DFT results

r2SCAN meta-GGA run on SiO2/HfO2 (amorphous, dipole layer: V oxide) (remark: a learned potential made the glass) finished: threshold shift = -0.254 V, added thickness = 3.67 Å, energy per cation from its crystalline oxide = -0.210 eV
r2SCAN meta-GGA run on amorphous SiO2/HfO2 with a mixed-oxide dipole layer (50% Dy, 50% Y) (remark: a learned potential made the glass) finished: threshold shift = -0.301 V, added thickness = 2.57 Å, energy per cation from its crystalline oxide = -0.036 eV
r2SCAN meta-GGA run on amorphous SiO2/HfO2 with a mixed-oxide dipole layer (50% Al, 50% Lu) (remark: a learned potential made the glass) finished: threshold shift = -0.135 V, added thickness = 2.16 Å, energy per cation from its crystalline oxide = 0.262 eV
r2SCAN meta-GGA run on amorphous SiO2/HfO2 with a mixed-oxide dipole layer (75% Dy, 25% Mo) (remark: a learned potential made the glass) finished: threshold shift = -0.325 V, added thickness = 3.01 Å, energy per cation from its crystalline oxide = -0.137 eV
r2SCAN meta-GGA run on amorphous SiO2/HfO2 with a mixed-oxide dipole layer (75% Zr, 25% Li) (remark: a learned potential made the glass) finished: threshold shift = -0.422 V, added thickness = 2.25 Å, energy per cation from its crystalline oxide = 0.112 eV
r2SCAN meta-GGA run on amorphous SiO2/HfO2 with a mixed-oxide dipole layer (75% Nb, 25% P) (remark: a learned potential made the glass) finished: threshold shift = -0.385 V, added thickness = 3.52 Å, energy per cation from its crystalline oxide = -0.258 eV
r2SCAN meta-GGA run on amorphous SiO2/HfO2 with an oxide layer of 75% Al and 25% Bi (remark: a learned potential made the glass) finished: threshold shift = -0.132 V, added thickness = 2.23 Å, energy per cation from its crystalline oxide = 0.135 eV
r2SCAN meta-GGA run on amorphous SiO2/HfO2 with an oxide layer of 75% Y and 25% Ag (remark: a learned potential made the glass) finished: threshold shift = -0.725 V, added thickness = 2.42 Å, energy per cation from its crystalline oxide = 0.018 eV
r2SCAN meta-GGA run on amorphous SiO2/HfO2 with a mixed-oxide dipole layer (75% Ge, 25% Sn) (remark: a learned potential made the glass) finished: threshold shift = -0.062 V, added thickness = 2.72 Å, energy per cation from its crystalline oxide = 0.444 eV
r2SCAN meta-GGA run on amorphous SiO2/HfO2 with an oxide layer of 75% Ca and 25% U (remark: a learned potential made the glass) finished: threshold shift = -0.743 V, added thickness = 2.50 Å, energy per cation from its crystalline oxide = -0.522 eV
r2SCAN meta-GGA run on amorphous SiO2/HfO2 with a mixed-oxide dipole layer (75% C, 25% Cs) (remark: a learned potential made the glass) finished: threshold shift = -1.51 V, added thickness = 3.78 Å, energy per cation from its crystalline oxide = -0.800 eV
r2SCAN meta-GGA run on amorphous SiO2/HfO2 with a mixed-oxide dipole layer (75% Y, 25% V) (remark: a learned potential made the glass) finished: threshold shift = -0.193 V, added thickness = 2.81 Å, energy per cation from its crystalline oxide = -0.155 eV
r2SCAN meta-GGA run on amorphous SiO2/HfO2 with a mixed-oxide dipole layer (75% Ta, 25% Al) (remark: a learned potential made the glass) finished: threshold shift = 0.017 V, added thickness = 2.98 Å, energy per cation from its crystalline oxide = 0.261 eV
r2SCAN meta-GGA run on amorphous SiO2/HfO2 with an oxide layer of 75% Li and 25% Dy (remark: a learned potential made the glass) finished: threshold shift = -0.707 V, added thickness = 1.31 Å, energy per cation from its crystalline oxide = -0.531 eV
r2SCAN meta-GGA run on amorphous SiO2/HfO2 with an oxide layer of 75% Mg and 25% Hg (remark: a learned potential made the glass) finished: threshold shift = -0.626 V, added thickness = 1.74 Å, energy per cation from its crystalline oxide = 0.056 eV
r2SCAN meta-GGA run on amorphous SiO2/HfO2 with a mixed-oxide dipole layer (75% W, 25% Mg) (remark: a learned potential made the glass) finished: threshold shift = -0.289 V, added thickness = 3.64 Å, energy per cation from its crystalline oxide = 0.095 eV